Simulation summary

## one Rh atom on free-standing monolayer graphene with a single C vacancy at 2% biaxial stretching, as adsorbed
r²SCAN+rVV10 results
remark: this method missed its lab check
out-of-plane distance from the center plane of the sheet: 1.13 Å

## isolated Cu⁰–Cd⁰ atom pair, best candidate found for the electronic ground state
scalar-relativistic r²SCAN results
energy of the HOMO with the atoms 2.2 Å apart: -4.34 eV
energy of the HOMO with the atoms 2.4 Å apart: -4.43 eV

## clean Cu(111), trichloro(cyclopentadienyl)hafnium adsorbed on a full inhibitor layer of acetylacetone (enol) (bound by Hacac → C5H7O2* + ½ H2; 2.7 per nm²), less one molecule per cell,, 1.48 nm² supercell
transition-state theory on rev-vdW-DF2//r²SCAN+rVV10 results
remark: not checked against measurements; the inhibitors move aside, over an unknown barrier; with estimated vibrations
activation energy of non-dissociative desorption at 250 °C (Arrhenius): 0.61 eV
common logarithm of k_des in s⁻¹ for the molecularly adsorbed species leaving intact at 150 °C: 10.9
common logarithm of k_des in s⁻¹ for the molecularly adsorbed species leaving intact at 250 °C: 12.3

## gaseous Sn(SiH3)4, name: tetrakis(silyl)tin
binary-encounter-Bethe (BEB) theory on Hartree-Fock orbitals with an ωB97M-V threshold results
remark: not checked against measurements
maximum total ionisation cross section by electron impact: 22.4 Å²
incident electron energy at maximum ionization cross section: 56 eV

## gaseous Al(N(CH3)2)2(Me-amd), 10 Pa in 100 Pa of N2, Me-amd: N,N'-dimethylacetamidinate
unimolecular rate theory on r²SCAN-D4//PBE0-D3(BJ) results
remark: the same calculation in ωB97M-V missed its lab check on main-group rates
log10(total rate constant/s⁻¹) for single-step unimolecular thermal decomposition at 100 °C: -14.0
log10(total rate constant/s⁻¹) for single-step unimolecular thermal decomposition at 200 °C: -7.2
log10(total rate constant/s⁻¹) for single-step unimolecular thermal decomposition at 300 °C: -3.3
log10(total rate constant/s⁻¹) for single-step unimolecular thermal decomposition at 400 °C: -1.0
temperature for a total one-step unimolecular decomposition rate of 0.01 s⁻¹: 355 °C

## the aqueous equilibrium [MoO4]²⁻ + C2H5NO2 ⇌ [MoO3(C2H3NO2)]²⁻ + H2O, ligand, in any protonation state: acetohydroxamate
ωB97M-V/SMD//B3LYP-D4 with 12 explicit outer waters plus a DLPNO-CCSD(T) correction found without them results
remark: not checked against measurements, and ωB97M-V/SMD's mean absolute error on binding constants is 1.8 log units
log K at 25 °C: 1.6

## electron-induced loss of a singly charged bromine cation from gas-phase OsBr₄ leaving neutral OsBr₃ and 2 free electrons
B2GP-PLYP-D3(BJ)//ωB97X-D3(BJ) results
remark: not checked against measurements; a ground state's spin is unsure
thermodynamic threshold energy at 0 K: 14.49 eV

## one Sn atom on free-standing monolayer 1T-HfS2 with one S vacancy in the upper face
r²SCAN+rVV10 results
remark: this method missed its lab check
adsorption energy at the most stable site, relative to the isolated atom (positive = bound): 2.97 eV
E_TS (through-sheet penetration, free atom = 0): 0.97 eV
most favourable site energy per Sn atom relative to bulk Sn: 0.42 eV
transition-state energy of through-layer migration, bulk tin as reference: 4.36 eV
most favourable site energy, adatom on the perfect sheet taken as zero: -1.03 eV
transition-state energy of through-layer migration, adatom on the pristine layer as reference: 2.92 eV

## HF-mediated Si–N bond cleavage in the Si(NH₂)₃-NHSiH₃ cluster model of SiN_x in water, 3 additional explicit H₂O, etchant at 1 mol L⁻¹, associative reaction path
B3LYP-D4/C-PCM results
remark: this method missed its lab check; probably overstates the barrier, as another protonated group would leave first; ωB97M-V's Si-N barriers are far below those from measured etch rates
Gibbs free energy at 25 °C of the upper point relative to the lower point (points taken from the ωB97M-V barrier): 58.3 kJ/mol

## the reaction Co(Cp)* + H* → Co* + CpH* on Si-terminated CoSi2(111)
harmonic transition-state theory on r²SCAN+rVV10//rev-vdW-DF2 results
remark: the same calculation in rev-vdW-DF2 missed its lab check on barriers; the saddle is only one stage's, and another may be higher; DFT didn't follow the whole path
common logarithm of the rate constant of the forward reaction in s⁻¹ per site, at 200 °C and unit coverages: -8.6
common logarithm of the rate constant of the forward reaction in s⁻¹ per site, at 300 °C and unit coverages: -4.9
common logarithm of the rate constant of the forward reaction in s⁻¹ per site, at 400 °C and unit coverages: -2.3
log10 of the reverse rate coefficient in s⁻¹ per surface site at 300 °C, for unit coverages of the reacting species: 5.1

## HfZrO4 (Pc), interstitial N, polar orthorhombic phase, Hf and Zr in alternate (001) planes, charge +2, spin 1/2, about C1 symmetry, nucleus: O with 2 Zr at 2.06 to 2.18 Å and 1 Hf at 2.09 Å, 2.49 Å from the atom with the most spin
PBEsol on HSE06 geometries results
isotropic ¹⁷O hyperfine constant A_iso: -5.64 MHz
¹⁷O axial hyperfine parameter b with A∥ = a + 2b: -4.03 MHz
¹⁷O nuclear quadrupole coupling e²Qq/h: 1.62 MHz
atomic spin population (Voronoi partitioning): 0.024 electrons

## cubic diamond (C), interstitial O atom, charge state 0, C2 symmetry
r2SCAN meta-GGA results
interatomic distance d_O–C from the defect O, averaged over 2 adjacent C atoms: 1.264 Å
net μ_spin: 0 μB